{"compound": "Y6Zn3AlGa2", "space_group": "Immm", "system": "+1.2% uniaxial strain along [001]", "method": "vdW-DF-cx", "DOS within ~0.4 eV of E_F [states/eV per atom]": 0.646}
{"compound": "C14 Be2W", "space_group": "P63/mmc, #194", "method": "optPBE-vdW", "DOS within ~0.4 eV of E_F [states/eV per atom]": 0.246}
{"compound": "ZrW2MoSi8", "space_group": "Pmmm", "method": "r2SCAN+D3(BJ)", "DOS within ~0.4 eV of E_F [states/eV per atom]": 0.206}
{"compound": "platinum ditelluride", "space_group": "P-3m1, #164", "method": "GGA-PBEsol", "DOS within ~0.4 eV of E_F [states/eV per atom]": 0.407, "Voigt–Reuss–Hill shear modulus [GPa]": 38.85, "polycrystalline Young's modulus (Hill) [GPa]": 97.20, "elastic stiffness c11 [GPa]": 160.9, "elastic stiffness c12 [GPa]": 54.47, "elastic stiffness c13 [GPa]": 39.00}
{"compound": "In2Ga4N4SbAs", "space_group": "C2", "method": "DFT-LDA", "DOS within ~0.4 eV of E_F [states/eV per atom]": 0.225}
{"compound": "CoFe2Cu2", "space_group": "P2/m, #10", "method": "r2SCAN meta-GGA", "DOS within ~0.4 eV of E_F [states/eV per atom]": 0.607, "spin polarization near the Fermi level [%]": -58.23, "maximum zone-centre vibrational frequency of the computational cell [1/cm]": 286.4, "maximum site-projected spin moment [μB]": 2.975}
{"compound": "ordered Au2Sn0.5Si0.5Bi2", "space_group": "Pm, #6", "method": "HSE06 hybrid DFT", "DOS within ~0.4 eV of E_F [states/eV per atom]": 0.318, "energy relative to the composition-weighted average of Au2SnBi2 and Au2SiBi2 in their P21/m forms [meV atom⁻¹]": 11.38}
{"compound": "Fe3Zn", "space_group": "R-3m, #166", "method": "PBEsol+SOC", "DOS within ~0.4 eV of E_F [states/eV per atom]": 0.958, "maximum site-projected spin moment [μB]": 2.459, "maximum absolute local orbital moment [μB]": 0.057}